With GGA-PBEsol, we obtain for MgZr3Pt2AgAl2 (Amm2) a density of states within about 0.2 eV of the Fermi level of 0.420 states/eV per atom, a shear modulus (Hill average) of 57.34 GPa, a Young's modulus (Hill average) of 151.2 GPa, a Poisson's ratio (Hill average) of 0.318, a longitudinal speed of sound in a polycrystal of 4.978 km/s and a transverse speed of sound in a polycrystal of 2.571 km/s.